Calculated properties

We ran scalar-relativistic MP2 on the tin–tungsten neutral-atom pair in isolation (lowest-energy electronic solution found, vs. two non-interacting atoms) (remark: not checked against measurements) and found that its E_int at R = 0.45 Å is 5633.7 eV and its E_int at R = 1 Å is 280.2 eV.
When the reaction O-H* + Mo(MeCp)(CO)2(NO) → O-Mo(CO)2(NO)* + MeCpH (Mo(MeCp)(CO)2(NO) = dicarbonyl(methylcyclopentadienyl)(nitrosyl)molybdenum) at a full inhibitor layer of (dimethylamino)trimethylsilane (bound by SiMe3(NMe2) + H* → SiC3H9* + C2H7N; 2.7 per nm²) on OH-terminated amorphous Al₂O₃ (7.2 OH nm⁻²) (cell footprint 1.11 nm², gas pressure set to 10 Pa) is calculated with transition-state theory on r²SCAN+rVV10 (remark: not checked against measurements; from a constrained structure, not a true saddle; one patch of a glass that a learned potential made; the slab has a lower form; with estimated vibrations), the log10 of net reaction events per site per second at 150 °C, disregarding competing reactions is -22.9, the log10 of net reaction events per site per second at 250 °C, disregarding competing reactions is -19.0 and the log10 of net reaction events per site per second at 350 °C, disregarding competing reactions is -16.3.
We ran one-shot HSE06 on r²SCAN+rVV10 orbitals and geometries on a free-standing (111) film of 5 cation layers cut from non-polar orthorhombic (Pbcn) Hf0.5Zr0.5O2 (indexed on a 4.9 × 5.7 × 5.2 Å cell, Hf and Zr in alternate planes, with 2 H2O taken up on each face per 48 Å² cell) (remark: this method missed its lab check; sensitive to the arrangement of H; the k-mesh can miss a band edge) and found that its ionisation potential from the bulk valence band maximum at the higher-vacuum-level face is 8.56 eV and its ionisation energy I from bulk Ev at the face with lower E_vac is 8.39 eV.
When the reaction CHNH* → CH* + NH* on Si-terminated tetragonal WSi2(112) is calculated with RPBE//rev-vdW-DF2 (remark: the surface itself rearranges), the barrier height from the adsorbed reactant to the transition state is 0.98 eV.
We ran PBEsol ΔSCF on r²SCAN+rVV10 geometries on an N atom (bonded to H and 2 Si, and to W of the surface) of intact adsorbed SiMe3(NHSiMe3) on bare W(110) (coverage 0.88 per nm²) (remark: not checked against measurements; at best metastable, as a reacted form is lower) and found that its core-level N 1s binding-energy shift (relative to N bonded to H and 2 Si in gaseous SiMe3(NHSiMe3), after adding the adsorbate-free surface's work function) is 0.28 eV.
We ran r²SCAN+rVV10//rev-vdW-DF2 on CH₂CHC(ads) → CHCHC(ads) + H(ads) on the Ir(211) surface (remark: not checked against measurements) and found that its reaction energy with each species adsorbed separately is -0.76 eV.
We ran r²SCAN with semicore states on an In atom (bonded to 7 O at 2.08 to 2.61 Å) in am-InGaZnO₄ (sample 7, generated by quenching, no defect introduced) (remark: such values missed their lab check, which had only other elements; a learned potential made the glass) and found that its ¹¹⁵In NQCC (C_Q) is 294 MHz.
When an O atom (bonded to H and C, and to Ti of the surface) of intact adsorbed EtCOOH on TiSi₂(001) (Strukturbericht C54, clean surface) (areal coverage of 0.64 per square nanometer) is calculated with r²SCAN ΔSCF on r²SCAN+rVV10 geometries (remark: its lab check passed, but had no case like this; the thin slab distorts; the surface is metastable, as it has a lower form; a bond of the surface opens), the O 1s XPS peak position on a Fermi-referenced binding-energy scale calibrated with one measured line is 533.86 eV.
When one H2O molecule in amorphous TiO2 (at one cell's bottleneck, in a ring of 5 Ti and 5 O atoms, centred 1.4 Å from the nearest atom of the undisturbed glass, closest contact H to O 1.41 Å) is calculated with transition-state theory on r²SCAN+rVV10 (remark: not checked against measurements; a learned potential made the glass; bonds of the glass change; for the intact gas, which may also react with the glass; uncertain by an order of magnitude or more; a real film may be far more permeable), the common logarithm of that cell's permeation coefficient in mol/(m s Pa) for a dilute gas at 200 °C is -25.2 and the common logarithm of that cell's permeation coefficient in mol/(m s Pa) for a dilute gas at 400 °C is -22.5.
We ran PBEsol on interstitial N at the coincidence interface of B20 CoSi(001) with Ti(0001) (one solute atom per 1.15 nm², with Ti strained 3.4% and -0.5% to fit a 6:15 surface-cell match at 0° rotation) (remark: the same calculation in r2SCAN missed its lab check; an idealized interface, with no sites tried inside the Ti; the partner has distorted; the interface was relaxed in a higher electronic state; the conductor would break within itself first) and found that its Rice-Wang change in work of separation per solute atom, solute on the CoSi fracture surface (negative if embrittling) is 2.81 eV.
We ran HSE06 on r²SCAN geometries on an In atom (bonded to 5 O; 3.52 Å from the defect) at an O vacancy holding two H (charge 0; as two H on metals; the missing O was bonded to 1 In, 1 Ga and 1 Zn; nearest metals Zn at 1.5 Å, Ga at 2.0 Å, In at 2.2 Å, Ga at 2.8 Å and Zn at 3.7 Å) in amorphous In-Ga-Zn-O (In:Ga:Zn = 2:1:1) (remark: such values missed their lab check, which had only other elements; a learned potential made the glass) and found that its ¹¹⁵In NQCC (C_Q) is -113 MHz.
We ran r²SCAN ΔSCF on r²SCAN+rVV10 geometries on an F atom (bonded to H, and to Hf of the surface; donating an H bond to O) of intact adsorbed HF on hydroxylated monoclinic HfO2(-111), with 2.3 terminal OH and 2.3 bridging OH per nm² (coverage 0.76 per nm²) (remark: not checked against measurements; at best metastable, as a reacted form is lower) and found that its F 1s binding energy minus that of F bonded to H in gaseous HF is -2.59 eV, its F 1s initial-state shift vs. H-bound F in HF(g) is 0.35 eV and its F 1s BE shift due to final-state effects, referenced to F bound to H in HF vapor is -2.94 eV.
When the γ-line for a rigid shift of 1/3[1̄21̄0] on the (101̄0) plane of SiC (P6₃mc, No. 186) (interlayer distance across the slip plane: 1.78 Å) is calculated with r2SCAN, the modulus of the Burgers vector for this slip is 3.075 Å.
When a Ga atom (neighbours O at 1.84, 1.87, 1.88 and 1.92 Å; H at 1.96 Å; nearest metal Ga at 2.80 Å; 1.96 Å from the defect) at interstitial H (charge 0; as H on metal; nearest metals Zn at 1.7 Å, Ga at 2.0 Å, Zn at 2.3 Å, Ga at 2.5 Å and Ga at 3.4 Å) in amorphous In-Ga-Zn-O (In:Ga:Zn = 1:1:2) is calculated with r2SCAN (remark: a learned potential made the glass; the structure isn't a minimum in HSE06; this form is never the stable one in HSE06), the s-like net spin within the atom's PAW radius is -0.007 electrons, the atomic p spin population (PAW sphere) is -0.003 electrons and the local d spin magnetization in the PAW sphere is 0.016 electrons.
When Mo(C₆H₆)₂/Cu₂O(111), clean surface (coverage 0.81 per nm², reacted: split into MoC6H6O (with O from the surface, on O) and C6H6 (on Cu), 6 Mo-C bonds opened) is calculated with HSE06-D3//r²SCAN+rVV10 (remark: not checked against measurements; other products may be lower), the ΔE_ads, reactive, from the gas phase (exothermic < 0) is -2.75 eV.
When vacant O site near the boundary between Al₂O₃ and GaN(0001) (4.8 Å into the amorphous Al2O3 from interface 1, the Ga face, (0001), of GaN against Al2O3, total charge +1, reaction: H in the O vacancy → the vacancy + H on a nearby anion) is calculated with HSE06 + transition-state theory with a kT/h prefactor (remark: one path at one site in one model; not checked against measurements), the log10(kf/s⁻¹) with zero-point energy correction at 125 °C is -11.8, the log10(kf/s⁻¹) with zero-point energy correction at 400 °C is -1.5, the log10(k_rev/s⁻¹) with zero-point energy correction at 125 °C is -1.3 and the log10(k_rev/s⁻¹) with zero-point energy correction at 400 °C is 4.8.